Simulation summary

compound & system & functional & Br rise (t = 17.16 fs) [angstrom] & Br rise (t = 37.75 fs) [angstrom] & Br rise (t = 62.96 fs) [angstrom] & Br rise (t = 88.48 fs) [angstrom] & Br rise (t = 123.79 fs) [angstrom] \\
\hline
clean Cu(110) surface after addition of 5.6 Br/nm² & recoil ejection of Br from the surface, single trajectory, topmost Br bonded to 2 Cu atoms of the slab and given 3.989 eV of kinetic energy along the outward normal, 0.72 nm² supercell, T = 0 K & r2SCAN molecular dynamics & 0.51 & 1.05 & 1.58 & 2.02 & 2.54 \\